DFT results

compound, method, remark, "binding energy E_b of the 2p3/2 level of interior aluminum approximately 4 Å deep (with respect to the vacuum level, aligned to one measured peak) [eV]"
"hydroxylated α-Al2O3(0001), with 15.3 bridging OH per nm²", PBEsol ΔSCF on r2SCAN+rVV10 geometries, "its calibration, in a metal, may not carry over", 77.28